S substituting for Se in orthorhombic germanium selenide (in the growth that favours it most, with chemical potentials relative to the elements of -0.6 eV for S and -0.45 eV for Se) was studied in r2SCAN+rVV10 with HSE06 band edges (remark: the defect may not keep this charge in a larger cell; not checked against measurements), where its defect formation energy at the valence band maximum (q = -2) equals 3.63 eV.
Within r²SCAN, an O atom (bonded to 2 In and 2 Zn; 3.31 Å from the defect) at an O vacancy (charge +2; the missing O was bonded to 1 In and 3 Zn; nearest metals Zn at 2.0 Å, Zn at 2.2 Å, Zn at 2.5 Å, In at 2.6 Å and Zn at 3.4 Å) in amorphous In-Zn-O with In:Zn = 1:1 (remark: such values missed their lab check; a learned potential made the glass) is found to have a NQCC C_Q for ¹⁷O of -2.50 MHz and an asymmetry ηQ of the quadrupole coupling tensor of 0.40.
Within r²SCAN, interstitial O in amorphous InGaZnO4 of low density (5.53 g/cm³) (at a site where it rests at charge 0 as a peroxide ion, with O bonded to Zn at 2.09 Å, In at 2.12 Å, and O bonded to Zn at 2.14 Å, In at 2.15 Å) (remark: a learned potential made the glass; not checked against measurements, and a related check on crystals missed; one site in one model) is found to have a (0/2-) level relative to the valence band maximum of 0.10 eV.
Within ωB97M-V//ωB97X-D3(BJ), dissociative attachment (e + Ni(O2CH) → O2CH⁻ + Ni, gas phase) (remark: not checked against measurements) is found to have a 0 K thermochemical threshold energy of 0.72 eV.
Within PBE0-D3(BJ), the gas-phase reaction Rh(dmap)3 + NH3 → Rh(NH2)(dmap)2 + Hdmap (dmap: 1-dimethylamino-2-propoxo) (remark: not checked against measurements; the saddle lies below the separated products; the reactants first form a complex; the barrier from the reactants' complex may be much higher) is found to have a one-step enthalpic barrier at 298 K, measured from the isolated reactants of -13.4 kJ mol⁻¹ and a ΔS^‡ of the elementary step at 298 K and 1 bar, vs. separated reactants of -133 J/(mol K).
the surface reaction WCl5(ads) + BH2(ads) → WCl4(ads) + BH2Cl(ads) on W(110) was studied in r2SCAN+rVV10//rev-vdW-DF2 (remark: the same calculation in rev-vdW-DF2 missed its lab check; only an estimate, as no saddle converged), where its activation barrier with respect to the separately adsorbed reactants equals 0.27 eV.
Within rev-vdW-DF2, Al(C2H5)2Cp adsorbed on Al/Co-terminated CoAl(110) (remark: this method missed its lab check) is found to have a formation energy (against Al(C2H5)2Cp(g)) of -3.08 eV and a formation energy referenced to solid Al and gas-phase CH4 and H2 of 5.55 eV.
an m-ZrO2 (010) slab in vacuum (P21/c, 6 cation layers) (with 1 H2O taken up on each face per 27 Å² cell) was studied in r2SCAN on r2SCAN+rVV10 geometries (remark: the same calculation in r2SCAN+rVV10 missed its lab check), where its surface energy σ (mean of both faces, relative to the crystal and free H2O at 0 K) equals 0.62 J/m² and its energy of adsorption on the initially bare film, per H2O (negative when energetically favoured) equals -1.281 eV.
Sn-doped monoclinic Hf0.5Zr0.5O2 (P21/c) with 6.25% of cation sites substituted (clamped to the polar phase's (001) plane at -2% biaxial strain, in its own lowest orientation, one quasi-random Hf15Zr15Sn2O64 cell) was studied in r2SCAN+rVV10 (remark: not checked against measurements), where its calculated Eg (counting any defect levels) equals 4.29 eV.
the reaction NbH3Cp2* → NbH3(cyclo[CCHCHCHCH])(Cp)* + H* on Si-terminated NbSi2(10-12) was studied in RPBE//rev-vdW-DF2 (remark: the barrier may be far too high, as the path may not begin at the reactant's lowest pose), where its Ea from the adsorbed reactant equals 0.83 eV and its apparent activation barrier, referenced to the gas-phase reactant equals 0.67 eV.
C substituting for one Rh atom at a depth of 0.2 Å in Al/Rh-terminated RhAl(110) (C relaxes off the site) was studied in r2SCAN+rVV10 on rescaled rev-vdW-DF2 geometries (remark: the same calculation in rev-vdW-DF2 missed its lab check on pure metals), where its substitutional incorporation energy (C supplied by gaseous CH4 minus 2 H2, displaced Rh going to crystalline Rh) equals 5.59 eV and its E_segr from a like site at 4.3 Å depth to this site (negative if exothermic) equals -1.60 eV.
a gallium dangling bond back-bonded to three nitrogen atoms near the interface of SiO2 on polar Al0.25Ga0.75N faces (0.6 Å into the Al0.25Ga0.75N from interface 1, the metal face, (0001), of Al0.25Ga0.75N against SiO2) was studied in TASK (remark: one site in one model; the same calculation in HSE06 failed its lab check on Si and SiC), where its effective correlation energy U (negative for negative-U behavior), charge state 0 equals 1.10 eV.
Within PBEsol + transition-state theory with r2SCAN vibrations, LuSi (Cmcm) (0.2 at.% excess Si) (remark: the same calculation in r2SCAN missed its lab check on diffusion in compounds; a lower path may exist) is found to have a -d ln D/d(1/kBT) at 300 °C, D being the net-transport (not tracer) diffusivity of Lu along a of 2.46 eV, a log₁₀(Da / cm² s⁻¹) for net Lu transport at 100 °C (non-tracer) of -38.8, a log₁₀(Da / cm² s⁻¹) for net Lu transport at 300 °C (non-tracer) of -27.2 and a log₁₀(Da / cm² s⁻¹) for net Lu transport at 400 °C (non-tracer) of -24.0.
Within ωB97M-V//ωB97X-D3(BJ), the gas-phase ion-pair formation e⁻ + Me2CO → CH3C(O)CH2⁺ (rearranged) + H⁻ + e⁻ (parent molecule: acetone) (remark: not checked against measurements) is found to have a 0 K thermochemical threshold energy of 10.05 eV.
O migration by the vacancy mechanism in zinc-blende ZnS (F-43m) (path: the lowest for long-range travel, on S's site, paired with a vacancy of S, charge +2) was studied in r²SCAN (remark: not checked against measurements), where its lowest principal component of the activation elastic dipole tensor, transition state minus the orientation average of the ground state (positive if the crystal expands) equals 4.1 eV, its middle principal value of the elastic dipole difference between the transition state and the orientational average of the ground state, positive for expansion equals 4.6 eV and its largest principal value of the saddle-point elastic dipole tensor relative to the orientationally averaged ground-state dipole tensor (positive for lattice expansion) equals 9.7 eV.
The H interstitial in tetragonal niobium trialuminide (No. 139) (under 1 bar of H2, if no compound forms) was studied in RPBE on rescaled r2SCAN geometries (remark: not checked against measurements), where its base-10 logarithm of the solid solubility of hydrogen at 100 °C in atoms per matrix atom equals -12.3, its base-10 logarithm of the solid solubility of hydrogen at 400 °C in atoms per matrix atom equals -8.4 and its base-10 logarithm of the solid solubility of hydrogen at 800 °C in atoms per matrix atom equals -6.6.
the elementary step CH3NCH* → CH3N* + CH* over the Si termination of CoSi2(111) covered by an additional 13.5 Si atoms per nm² (1.12 nm² cell) was studied in optB88-vdW//rev-vdW-DF2 (remark: the same calculation in rev-vdW-DF2 missed its lab check on clean surfaces' barriers; the surface itself rearranges), where its Ea from the adsorbed reactant equals 1.20 eV, its reverse barrier referenced to the products adsorbed separately equals 2.02 eV and its transition-state energy relative to that on the clean surface, both referenced to the gas phase equals -0.26 eV.
The reaction O-H* + HfCl4 → O-HfCl3* + HCl at a full inhibitor layer of (dimethylamino)trimethylsilane (bound by SiMe3(NMe2) + H* → SiC3H9* + C2H7N; 3.4 per nm²), less one molecule per cell, on amorphous TiO2 with 4.1 OH/nm² (1.46 nm² cell, gas at 10 Pa) was studied in transition-state theory on optB88-vdW//r2SCAN+rVV10 (remark: not checked against measurements; one patch of a glass that a learned potential made; with estimated vibrations), where its Arrhenius activation energy of the surface reaction starting from the adsorbed state at 250 °C equals 0.80 eV, its common logarithm of the forward reaction rate coefficient (per second, from the adsorbed state) at 250 °C equals 5.4, its log kb (base 10, backward reaction, s⁻¹) at 250 °C equals 9.8 and its log10 of the reactive uptake coefficient at 250 °C equals 0.0.
the gas-phase dissociative ionization e⁻ + Se(NH2)(OiPr) → Se(OiPr)⁺ + NH2 + 2 e⁻ was studied in CCSD(T)//ωB97X-D3(BJ) (remark: not checked against measurements), where its 0 K thermochemical threshold energy equals 10.99 eV.
gaseous SF5Cl⁻ (doublet, anion of: chloropentafluorosulfur) was studied in ωB97X-D3(BJ), where its zero-point energy equals 0.401 eV, its minimum harmonic frequency ω_min equals 120 cm⁻¹ and its highest harmonic frequency equals 777 cm⁻¹.
Within r²SCAN, 3C-SiC (F-43m) with P on 6.25% of the C sites (3.0×10²¹ cm⁻³) (periodic array of neutral dopants, at the undoped r2SCAN lattice, no spin-orbit coupling) (remark: not checked against measurements) is found to have a root-mean-square matrix element for electron scattering by dopants, multiplied by the cell volume, at wavevector transfer 1.44 Å⁻¹ and 0.00 eV from the band edge of 64 eV Å³.
Within r2SCAN+rVV10, dicarbonyl(methylcyclopentadienyl)(nitrosyl)molybdenum adsorbed on a full inhibitor layer of butanethiol (bound by BuSH → C4H9S* + ½ H2; 5.6 per nm²), less one molecule per cell, on TiN (100), bare (1.78 nm² cell) (remark: not checked against measurements; the reference layer relaxed to a lower form) is found to have a non-dissociative adsorption energy (negative if bound) of -0.58 eV.
polar orthorhombic (Pca21) Hf0.25Zr0.75O2 with uncompensated vacancies on 3.12% of the O sites (stress-free, one quasi-random Zr24Hf8O62 cell, single domain, axis 1 the long one and 3 along the polarization as counted from fluorite) was studied in PBEsol (remark: not checked against measurements), where its elastic constant C44 equals 83 GPa, its elastic constant C55 equals 87 GPa and its elastic constant C66 equals 124 GPa.
Ca2TiO4 (Ruddlesden-Popper) (stress-free, space group Pbca, the ideal Ruddlesden-Popper cell's axes a ≤ b) was studied in PBEsol on r2SCAN+rVV10 geometries (remark: this method missed its lab check), where its clamped-ion permittivity ε∞,a equals 5.15, its relative permittivity at optical frequencies for E ∥ b equals 5.15 and its high-frequency dielectric constant along c equals 4.84.